First-principles data

Th4Ge3N2 (C2/m) by DFT-r2SCAN -> shear modulus 44 GPa, Young's modulus 109 GPa
Ni₃Ir₂ (I4/mmm, #139) by DFT-r2SCAN -> shear modulus 127 GPa, Young's modulus 329 GPa